{"compound": "RePd₁₂ intermetallic", "space_group": "Im3̄", "method": "r²SCAN-L", "mean atomic volume [Å³ per atom]": 15.8}
{"compound": "cadmium mercury zinc sulfide (CdHgZn₄S₆)", "space_group": "P3m1", "method": "GW (G₀W₀@r²SCAN)", "computed energy band gap [eV]": 1.80}
{"compound": "lead tin zinc telluride (PbSn₂ZnTe₄)", "space_group": "P4mm", "system": "at 8 GPa", "method": "PBEsol", "density of states within about 0.2 eV of the Fermi energy [states/eV per atom]": 0.245}
{"compound": "Ir₂Ni intermetallic", "space_group": "P3̄m1", "system": "+1.5% biaxial strain parallel to (112̄0)", "method": "HSE12s", "computed energy band gap [eV]": 0.00}